Simulation summary

We ran harmonic transition-state theory on r2SCAN+rVV10//rev-vdW-DF2 on the reaction cyclo[CH2CH2CH2CH2CH2CH2]* → cyclo[CH2CH2CH2CH2CH2CH]* + H* on Si-terminated tetragonal MoSi2(112) (remark: the same calculation in rev-vdW-DF2 missed its lab check on barriers) and found that its log10(kf/s⁻¹) at 200 °C is -0.5, its log10(kf/s⁻¹) at 300 °C is 1.7, its log10(kf/s⁻¹) at 400 °C is 3.3, its log10(k_rev/s⁻¹) at 300 °C, per site at unit coverages is -5.8 and its log10 of the reactive sticking probability at 300 °C is -9.9.
When MoOBr3(a) → MoBr3(a) + O(a) on the Mo(111) facet is calculated with harmonic transition-state theory on r2SCAN+rVV10//rev-vdW-DF2 (remark: the same calculation in rev-vdW-DF2 missed its lab check on barriers; only an estimate, as no saddle converged; further bonds break past the saddle), the log10(kf/s⁻¹) at 200 °C is 12.2, the log10(kf/s⁻¹) at 300 °C is 12.3, the log10(kf/s⁻¹) at 400 °C is 12.3 and the log10(k_rev/s⁻¹) at 300 °C, per site at unit coverages is -3.5.
When *SiCl2CH2CHCH2 → *SiClCH2CHCH2 + *Cl on CoSi2(111) (Si-terminated) is calculated with harmonic transition-state theory on rev-vdW-DF2 (remark: this method missed its lab check on barriers), the log10(kf/s⁻¹) at 200 °C is 8.4, the log10(kf/s⁻¹) at 300 °C is 9.2, the log10(kf/s⁻¹) at 400 °C is 9.7 and the log10(k_rev/s⁻¹) at 300 °C, per site at unit coverages is 10.7.
We ran harmonic transition-state theory on optB88-vdW//rev-vdW-DF2 on splitting of CHCHCC* into co-products CHCC* and CH* on the (10-15) face of ruthenium (remark: the same calculation in rev-vdW-DF2 missed its lab check on barriers) and found that its log10(kf/s⁻¹) at 200 °C is 3.2, its log10(kf/s⁻¹) at 300 °C is 5.1, its log10(kf/s⁻¹) at 400 °C is 6.3 and its log10(k_rev/s⁻¹) at 300 °C, per site at unit coverages is 2.4.